Computed values

[r²SCAN+rVV10] AcAgCs2I6 in P-3m1: EFG tensor eigenvalue Vzz for Ac = -7.24 ×10²¹ V/m², Ac quadrupolar asymmetry parameter ηQ = 0.00, EFG tensor eigenvalue Vzz for I = 8.75 ×10²¹ V/m², I quadrupolar asymmetry parameter ηQ = 0.87, magnitude of e²qQ/h at the I site = 146 MHz, highest-frequency I NQR line = 39.3 MHz
[DFT (r2SCAN)] Al2AgBa in Cmcm: EFG tensor eigenvalue Vzz for Ba = 13.0 ×10²¹ V/m², Ba quadrupolar asymmetry parameter ηQ = 0.66, magnitude of e²qQ/h at the Ba site = 74.1 MHz, highest-frequency Ba NQR line = 39.6 MHz, EFG tensor eigenvalue Vzz for Ag = 7.45 ×10²¹ V/m², Ag quadrupolar asymmetry parameter ηQ = 0.49
[DFT (r2SCAN)] Al3Fe2Sr in Cmcm: EFG tensor eigenvalue Vzz for Sr = -6.55 ×10²¹ V/m², Sr quadrupolar asymmetry parameter ηQ = 0.33, magnitude of e²qQ/h at the Sr site = 48.3 MHz, highest-frequency Sr NQR line = 7.98 MHz, EFG tensor eigenvalue Vzz for Fe = -8.46 ×10²¹ V/m², Fe quadrupolar asymmetry parameter ηQ = 0.48
[DFT (r2SCAN)] FrAsTeO6 in P312: EFG tensor eigenvalue Vzz for Fr = -43.6 ×10²¹ V/m², Fr quadrupolar asymmetry parameter ηQ = 0.00, EFG tensor eigenvalue Vzz for As = 1.00 ×10²¹ V/m², As quadrupolar asymmetry parameter ηQ = 0.00, magnitude of e²qQ/h at the As site = 7.54 MHz, highest-frequency As NQR line = 3.77 MHz
[DFT (r2SCAN)] C15 Pt2Eu: EFG tensor eigenvalue Vzz for Eu = 0.00 ×10²¹ V/m²
[r²SCAN+rVV10] Zn2InSb2 in I4/mmm: EFG tensor eigenvalue Vzz for Zn = -1.07 ×10²¹ V/m², Zn quadrupolar asymmetry parameter ηQ = 0.00, magnitude of e²qQ/h at the Zn site = 3.15 MHz, highest-frequency Zn NQR line = 0.944 MHz, EFG tensor eigenvalue Vzz for In = 0.89 ×10²¹ V/m², In quadrupolar asymmetry parameter ηQ = 0.00
[r²SCAN+U+rVV10] CuW2Cl10 in P-1: EFG tensor eigenvalue Vzz for Cu = -14.4 ×10²¹ V/m², Cu quadrupolar asymmetry parameter ηQ = 0.16, magnitude of e²qQ/h at the Cu site = 76.6 MHz, highest-frequency Cu NQR line = 38.4 MHz
[r²SCAN+rVV10] SnYRbCl6 in P312: EFG tensor eigenvalue Vzz for Sn = 1.52 ×10²¹ V/m², Sn quadrupolar asymmetry parameter ηQ = 0.00, EFG tensor eigenvalue Vzz for Cl = -4.52 ×10²¹ V/m², Cl quadrupolar asymmetry parameter ηQ = 0.71, magnitude of e²qQ/h at the Cl site = 8.92 MHz, highest-frequency Cl NQR line = 4.82 MHz
[DFT (r2SCAN)] SrHf(AsO4)2 in C2/m: EFG tensor eigenvalue Vzz for Sr = -7.15 ×10²¹ V/m², Sr quadrupolar asymmetry parameter ηQ = 0.72, magnitude of e²qQ/h at the Sr site = 52.8 MHz, highest-frequency Sr NQR line = 8.41 MHz, EFG tensor eigenvalue Vzz for Hf = -17.8 ×10²¹ V/m², Hf quadrupolar asymmetry parameter ηQ = 0.34
[DFT (r2SCAN)] Sn4AlAg3Ca2 in P-4m2: EFG tensor eigenvalue Vzz for Ca = 1.12 ×10²¹ V/m², Ca quadrupolar asymmetry parameter ηQ = 0.21, magnitude of e²qQ/h at the Ca site = 1.10 MHz, highest-frequency Ca NQR line = 0.235 MHz, EFG tensor eigenvalue Vzz for Al = -1.04 ×10²¹ V/m², Al quadrupolar asymmetry parameter ηQ = 0.00
[r²SCAN+U] MnFe(BO3)2 in P-1: EFG tensor eigenvalue Vzz for Mn = -4.96 ×10²¹ V/m², Mn quadrupolar asymmetry parameter ηQ = 0.18, magnitude of e²qQ/h at the Mn site = 39.6 MHz, highest-frequency Mn NQR line = 11.8 MHz, EFG tensor eigenvalue Vzz for Fe = -6.62 ×10²¹ V/m², Fe quadrupolar asymmetry parameter ηQ = 0.21
[r²SCAN+U+rVV10] Cr3SeI7 in P3m1: EFG tensor eigenvalue Vzz for Cr = -0.84 ×10²¹ V/m², Cr quadrupolar asymmetry parameter ηQ = 0.08, magnitude of e²qQ/h at the Cr site = 3.03 MHz, highest-frequency Cr NQR line = 1.52 MHz, EFG tensor eigenvalue Vzz for Se = -5.85 ×10²¹ V/m², Se quadrupolar asymmetry parameter ηQ = 0.00
[DFT (r2SCAN)] PtIrLa in P-6m2: EFG tensor eigenvalue Vzz for La = -8.49 ×10²¹ V/m², La quadrupolar asymmetry parameter ηQ = 0.00, magnitude of e²qQ/h at the La site = 42.3 MHz, highest-frequency La NQR line = 9.07 MHz
[DFT (r2SCAN)] Cu2BaH4 in Cc: EFG tensor eigenvalue Vzz for Ba = 9.64 ×10²¹ V/m², Ba quadrupolar asymmetry parameter ηQ = 0.29, magnitude of e²qQ/h at the Ba site = 55.0 MHz, highest-frequency Ba NQR line = 27.9 MHz
[DFT (r2SCAN)] MoNa3O3F3 in R3: EFG tensor eigenvalue Vzz for Mo = 8.37 ×10²¹ V/m², Mo quadrupolar asymmetry parameter ηQ = 0.00, magnitude of e²qQ/h at the Mo site = 4.45 MHz, highest-frequency Mo NQR line = 1.34 MHz, EFG tensor eigenvalue Vzz for O = 1.91 ×10²¹ V/m², O quadrupolar asymmetry parameter ηQ = 0.48
[r²SCAN+rVV10] AlSr2SiP in P2_1/m: EFG tensor eigenvalue Vzz for P = -3.68 ×10²¹ V/m², P quadrupolar asymmetry parameter ηQ = 0.41
[DFT (r2SCAN)] Zr2Co3 in Immm: EFG tensor eigenvalue Vzz for Zr = -4.16 ×10²¹ V/m², Zr quadrupolar asymmetry parameter ηQ = 0.02, magnitude of e²qQ/h at the Zr site = 17.7 MHz, highest-frequency Zr NQR line = 5.31 MHz
[DFT (r2SCAN)] Sn3PtBa in I4mm: EFG tensor eigenvalue Vzz for Ba = 2.13 ×10²¹ V/m², Ba quadrupolar asymmetry parameter ηQ = 0.00, magnitude of e²qQ/h at the Ba site = 12.2 MHz, highest-frequency Ba NQR line = 6.08 MHz
[DFT (r2SCAN)] YNi2Ga2 in I4/mmm: EFG tensor eigenvalue Vzz for Ga = 3.20 ×10²¹ V/m², Ga quadrupolar asymmetry parameter ηQ = 0.00, magnitude of e²qQ/h at the Ga site = 13.3 MHz, highest-frequency Ga NQR line = 6.63 MHz
[DFT (r2SCAN)] In2AuSr in Cmcm: EFG tensor eigenvalue Vzz for Sr = 4.87 ×10²¹ V/m², Sr quadrupolar asymmetry parameter ηQ = 0.63, magnitude of e²qQ/h at the Sr site = 35.9 MHz, highest-frequency Sr NQR line = 5.79 MHz, EFG tensor eigenvalue Vzz for In = 6.63 ×10²¹ V/m², In quadrupolar asymmetry parameter ηQ = 0.62
[DFT (r2SCAN)] Ag6MgY in C2/m: EFG tensor eigenvalue Vzz for Y = -3.54 ×10²¹ V/m², Y quadrupolar asymmetry parameter ηQ = 0.58, EFG tensor eigenvalue Vzz for Mg = -0.64 ×10²¹ V/m², Mg quadrupolar asymmetry parameter ηQ = 0.59, magnitude of e²qQ/h at the Mg site = 3.10 MHz, highest-frequency Mg NQR line = 0.879 MHz
[r²SCAN+rVV10] NiNbSe2 in P2_1/c: EFG tensor eigenvalue Vzz for Ni = -2.38 ×10²¹ V/m², Ni quadrupolar asymmetry parameter ηQ = 0.92, magnitude of e²qQ/h at the Ni site = 9.32 MHz, highest-frequency Ni NQR line = 5.28 MHz, EFG tensor eigenvalue Vzz for Nb = 8.10 ×10²¹ V/m², Nb quadrupolar asymmetry parameter ηQ = 0.46
[r²SCAN+rVV10] C15H14FNO2 in C2: EFG tensor eigenvalue Vzz for N = -7.48 ×10²¹ V/m², N quadrupolar asymmetry parameter ηQ = 0.05, magnitude of e²qQ/h at the N site = 3.70 MHz, highest-frequency N NQR line = 2.82 MHz, EFG tensor eigenvalue Vzz for F = 27.3 ×10²¹ V/m², F quadrupolar asymmetry parameter ηQ = 0.16
[DFT (r2SCAN)] Zn5Ti4Mg in P4/mmm: EFG tensor eigenvalue Vzz for Mg = 0.43 ×10²¹ V/m², Mg quadrupolar asymmetry parameter ηQ = 0.00, magnitude of e²qQ/h at the Mg site = 2.07 MHz, highest-frequency Mg NQR line = 0.622 MHz
[DFT (r2SCAN)] RuInO4 in P2/c: EFG tensor eigenvalue Vzz for In = 4.97 ×10²¹ V/m², In quadrupolar asymmetry parameter ηQ = 0.97, magnitude of e²qQ/h at the In site = 92.9 MHz, highest-frequency In NQR line = 14.2 MHz, EFG tensor eigenvalue Vzz for Ru = 1.69 ×10²¹ V/m², Ru quadrupolar asymmetry parameter ηQ = 0.10
[DFT (r2SCAN)] ZnPdSr in Pnma: EFG tensor eigenvalue Vzz for Sr = 1.45 ×10²¹ V/m², Sr quadrupolar asymmetry parameter ηQ = 0.26, magnitude of e²qQ/h at the Sr site = 10.7 MHz, highest-frequency Sr NQR line = 1.78 MHz, EFG tensor eigenvalue Vzz for Pd = 5.14 ×10²¹ V/m², Pd quadrupolar asymmetry parameter ηQ = 0.72
[DFT (r2SCAN)] Ti3NbPd in C2/m: EFG tensor eigenvalue Vzz for Nb = 5.73 ×10²¹ V/m², Nb quadrupolar asymmetry parameter ηQ = 0.45, magnitude of e²qQ/h at the Nb site = 44.3 MHz, highest-frequency Nb NQR line = 7.26 MHz, EFG tensor eigenvalue Vzz for Pd = -6.44 ×10²¹ V/m², Pd quadrupolar asymmetry parameter ηQ = 0.95
[DFT (r2SCAN)] Cr2Ti3Si3 in P6_3/mcm: EFG tensor eigenvalue Vzz for Ti = 1.34 ×10²¹ V/m², Ti quadrupolar asymmetry parameter ηQ = 0.48, magnitude of e²qQ/h at the Ti site = 7.99 MHz, highest-frequency Ti NQR line = 1.67 MHz, EFG tensor eigenvalue Vzz for Cr = -2.20 ×10²¹ V/m², Cr quadrupolar asymmetry parameter ηQ = 0.00
[r²SCAN+rVV10] HfCuTlTe2Se in Cmcm: EFG tensor eigenvalue Vzz for Se = 3.31 ×10²¹ V/m², Se quadrupolar asymmetry parameter ηQ = 0.07
[DFT (r2SCAN)] Rh3Fe2Mg in P4/mmm: EFG tensor eigenvalue Vzz for Mg = -0.02 ×10²¹ V/m², EFG tensor eigenvalue Vzz for Fe = 0.67 ×10²¹ V/m², Fe quadrupolar asymmetry parameter ηQ = 0.00
[r²SCAN+rVV10] Pm2LaCs3S6 in C2/m: EFG tensor eigenvalue Vzz for La = 6.52 ×10²¹ V/m², La quadrupolar asymmetry parameter ηQ = 0.02, magnitude of e²qQ/h at the La site = 32.5 MHz, highest-frequency La NQR line = 6.96 MHz
[DFT (r2SCAN)] FeMnZr in Imma: EFG tensor eigenvalue Vzz for Zr = -0.47 ×10²¹ V/m², Zr quadrupolar asymmetry parameter ηQ = 0.62, magnitude of e²qQ/h at the Zr site = 2.00 MHz, highest-frequency Zr NQR line = 0.563 MHz, EFG tensor eigenvalue Vzz for Mn = -3.59 ×10²¹ V/m², Mn quadrupolar asymmetry parameter ηQ = 0.05